Computed values

PBE+D3(BJ) run on orthorhombic LaYTe6 (space group Amm2), two-dimensional (2D) nanosheet, number of layers: 1 finished: cleavage energy = 0.44 J m⁻²
PET-MAD-S 1.6+D3(BJ) (machine-learned potential) run on monoclinic BiSb3Se3Te3 (space group Cm), two-dimensional (2D) nanosheet, layer count 2 finished: cleavage energy = 0.34 J m⁻²
PBE+D3(BJ) run on rhombohedral BiSbSeTe2 (space group R3m), two-dimensional (2D) nanosheet, layer count 2 finished: cleavage energy = 0.45 J m⁻²
SevenNet-0+D3(BJ) (machine-learned potential) run on trigonal Sn2GeSe6 (space group P-31m), two-dimensional (2D) nanosheet, layer count 2 finished: cleavage energy = 0.30 J m⁻²